{"formula": "Cu2Ga2Al", "sg": "P-3m1", "xc": "PET-OMat-S (machine-learned potential)", "C44 [GPa]": 15.25, "ν (Hill average)": 0.388, "longitudinal wave speed c_L in a polycrystal [km/s]": 4.119, "S-wave velocity of the polycrystalline material [km/s]": 1.765, "θ_D from elastic constants [K]": 239.1}
{"formula": "cadmium tin sulfide (Cd2SnS3)", "sg": "P-3m1", "xc": "DFT (PBEsol)", "C44 [GPa]": 36.11, "ν (Hill average)": 0.318, "longitudinal wave speed c_L in a polycrystal [km/s]": 4.484, "S-wave velocity of the polycrystalline material [km/s]": 2.317, "θ_D from elastic constants [K]": 279.7}
{"formula": "Cd2SiTe4", "sg": "I-42m", "xc": "PET-MAD-S 1.6+D3(BJ) (machine-learned potential)", "C44 [GPa]": 19.56, "ν (Hill average)": 0.316, "longitudinal wave speed c_L in a polycrystal [km/s]": 2.822, "S-wave velocity of the polycrystalline material [km/s]": 1.464, "θ_D from elastic constants [K]": 150.8}
{"formula": "ordered Ge0.2Si0.8C", "sg": "R3m", "xc": "PET-OMat-S+D3(BJ) (machine-learned potential)", "C44 [GPa]": 155.6, "ν (Hill average)": 0.171, "empirically estimated Vickers hardness [GPa]": 26.82, "longitudinal wave speed c_L in a polycrystal [km/s]": 10.78, "S-wave velocity of the polycrystalline material [km/s]": 6.793, "θ_D from elastic constants [K]": 1014}
{"formula": "Ti-Ta-Cd compound Ti2TaCd", "sg": "Fm-3m", "xc": "DFT (PBEsol)", "C44 [GPa]": 53.43, "free-carrier plasma energy averaged over all directions [eV]": 3.823, "(ρλ)_avg over directions [10⁻¹⁶ Ω m²]": 10.35, "ν (Hill average)": 0.375, "longitudinal wave speed c_L in a polycrystal [km/s]": 4.435, "S-wave velocity of the polycrystalline material [km/s]": 1.985}
{"formula": "MgZnAl", "sg": "F-43m", "xc": "GAM", "C44 [GPa]": 28.58, "free-carrier plasma energy averaged over all directions [eV]": 7.335, "(ρλ)_avg over directions [10⁻¹⁶ Ω m²]": 10.44, "ν (Hill average)": 0.317, "longitudinal wave speed c_L in a polycrystal [km/s]": 5.138, "S-wave velocity of the polycrystalline material [km/s]": 2.659}
{"formula": "Mg-Sc-Cu-Zn compound MgScCuZn", "sg": "F-43m", "xc": "HISS", "C44 [GPa]": 67.76, "ν (Hill average)": 0.241, "longitudinal wave speed c_L in a polycrystal [km/s]": 5.335, "S-wave velocity of the polycrystalline material [km/s]": 3.115, "θ_D from elastic constants [K]": 399.2}
{"formula": "Sr5Se4Te", "sg": "I4/m", "xc": "PET-MAD-S 1.6 (machine-learned potential)", "C44 [GPa]": 21.11, "ν (Hill average)": 0.232, "longitudinal wave speed c_L in a polycrystal [km/s]": 4.159, "S-wave velocity of the polycrystalline material [km/s]": 2.456, "θ_D from elastic constants [K]": 254.9}
{"formula": "Al3BN2P2", "sg": "P-4m2", "xc": "PET-OMAD-S+D3(BJ) (machine-learned potential)", "C44 [GPa]": 105.1, "ν (Hill average)": 0.294, "empirically estimated Vickers hardness [GPa]": 10.89, "longitudinal wave speed c_L in a polycrystal [km/s]": 9.071, "S-wave velocity of the polycrystalline material [km/s]": 4.896, "θ_D from elastic constants [K]": 700.4}
{"formula": "silver mercury gallium telluride (AgHg2GaTe4)", "sg": "I-42m", "xc": "DFT-LDA", "C44 [GPa]": 23.47, "ν (Hill average)": 0.349, "longitudinal wave speed c_L in a polycrystal [km/s]": 3.173, "S-wave velocity of the polycrystalline material [km/s]": 1.527, "θ_D from elastic constants [K]": 161.7}
{"formula": "tin mercury selenide (SnHgSe2)", "sg": "R3m", "xc": "DFT (PBEsol)", "C44 [GPa]": 3.01, "ν (Hill average)": 0.414}
{"formula": "Sn2GeS2Se4", "sg": "P3m1", "xc": "optB88-vdW", "C44 [GPa]": 8.65, "ν (Hill average)": 0.289}
{"formula": "LiRuF6", "sg": "P312", "xc": "DFT (PBEsol)", "C44 [GPa]": 13.62, "max. atomic spin moment m_s [μB]": 1.716, "ν (Hill average)": 0.257, "longitudinal wave speed c_L in a polycrystal [km/s]": 3.557, "S-wave velocity of the polycrystalline material [km/s]": 2.034, "θ_D from elastic constants [K]": 292.7}
{"formula": "Ti2CP", "sg": "P63/mmc", "xc": "MACE-MPA-0 (machine-learned potential)", "C44 [GPa]": 161.6, "ν (Hill average)": 0.243, "longitudinal wave speed c_L in a polycrystal [km/s]": 8.802, "S-wave velocity of the polycrystalline material [km/s]": 5.129, "θ_D from elastic constants [K]": 729.8}
{"formula": "Ni-Cu-Al compound Ni2Cu3Al3", "sg": "P-62m", "xc": "EAM (force field)", "C44 [GPa]": 37.89, "ν (Hill average)": 0.411, "longitudinal wave speed c_L in a polycrystal [km/s]": 4.388, "S-wave velocity of the polycrystalline material [km/s]": 1.707, "θ_D from elastic constants [K]": 239.2}
{"formula": "ordered Cs0.5Rb1.5S", "sg": "P-4m2", "xc": "PET-OMat-S (machine-learned potential)", "C44 [GPa]": 5.10, "ν (Hill average)": 0.300, "longitudinal wave speed c_L in a polycrystal [km/s]": 2.823, "S-wave velocity of the polycrystalline material [km/s]": 1.509, "θ_D from elastic constants [K]": 144.6}
{"formula": "ordered ZnS0.25Se0.5Te0.25", "sg": "P-4m2", "xc": "PET-MAD-S 1.6 (machine-learned potential)", "C44 [GPa]": 40.92, "ν (Hill average)": 0.283, "longitudinal wave speed c_L in a polycrystal [km/s]": 4.407, "S-wave velocity of the polycrystalline material [km/s]": 2.423, "θ_D from elastic constants [K]": 281.7}
{"formula": "Li2ZnSiS4", "sg": "I-42m", "xc": "PET-OMAD-S (machine-learned potential)", "C44 [GPa]": 18.63, "ν (Hill average)": 0.311, "longitudinal wave speed c_L in a polycrystal [km/s]": 5.417, "S-wave velocity of the polycrystalline material [km/s]": 2.835, "θ_D from elastic constants [K]": 355.3}
{"formula": "Ti-Fe-Rh compound Ti3FeRh2", "sg": "P4/mmm", "xc": "DFT (PBEsol)", "C44 [GPa]": 63.80, "ν (Hill average)": 0.356, "longitudinal wave speed c_L in a polycrystal [km/s]": 6.045, "S-wave velocity of the polycrystalline material [km/s]": 2.856, "θ_D from elastic constants [K]": 399.3}
{"formula": "ordered GaP0.25As0.5Sb0.25", "sg": "I-4", "xc": "PET-OMAD-S (machine-learned potential)", "C44 [GPa]": 49.42, "ν (Hill average)": 0.244, "empirically estimated Vickers hardness [GPa]": 5.811, "longitudinal wave speed c_L in a polycrystal [km/s]": 4.688, "S-wave velocity of the polycrystalline material [km/s]": 2.727, "θ_D from elastic constants [K]": 315.3}
{"formula": "Ca-Pd-Bi compound CaPdBi", "sg": "F-43m", "xc": "DFT-LDA", "C44 [GPa]": 23.46, "ν (Hill average)": 0.328, "longitudinal wave speed c_L in a polycrystal [km/s]": 3.674, "S-wave velocity of the polycrystalline material [km/s]": 1.861, "θ_D from elastic constants [K]": 214.9}
{"formula": "Sr2AgMg", "sg": "P4/mmm", "xc": "MACE-MPA-0 (machine-learned potential)", "C44 [GPa]": 17.43, "ν (Hill average)": 0.241, "longitudinal wave speed c_L in a polycrystal [km/s]": 3.283, "S-wave velocity of the polycrystalline material [km/s]": 1.917, "θ_D from elastic constants [K]": 195.7}
{"formula": "lithium iron tin oxide (LiFeSn2O6)", "sg": "R3", "xc": "Hartree-Fock", "remark": "not the ground state", "C44 [GPa]": 76.10, "max. atomic spin moment m_s [μB]": 4.611, "ν (Hill average)": 0.270, "longitudinal wave speed c_L in a polycrystal [km/s]": 7.031, "S-wave velocity of the polycrystalline material [km/s]": 3.947, "θ_D from elastic constants [K]": 586.4}
{"formula": "Li-Zr-Pt-In compound LiZrPtIn", "sg": "F-43m", "xc": "DFT (PBEsol)", "C44 [GPa]": 100.2, "ν (Hill average)": 0.277, "longitudinal wave speed c_L in a polycrystal [km/s]": 4.761, "S-wave velocity of the polycrystalline material [km/s]": 2.645, "θ_D from elastic constants [K]": 341.9}